Ti2TaZn3 (P4/mmm) / r2SCAN / nearest neighbours (Ti–Zn): 2.77 Å / nearest neighbours (Ta–Zn): 2.81 Å
TlCdVF6 (Imma) / r2SCAN+U / volume: 15 Å³/atom
ordered K1.5Na0.5PaSe3 (C2/m) / r2SCAN+rVV10 shifted to the HSE06 gap / refractive index at long wavelengths: 2.16 / electronic permittivity: 4.66 / refractive index at 589 nm: 2.32 / birefringence at long wavelengths: 0.142 / birefringence at 589 nm: 0.255 / onset of direct absorption at 1 per μm: 2.16 eV
PtTi4S8 (C2/m) / r2SCAN / states at the Fermi level: 0.24 per eV per atom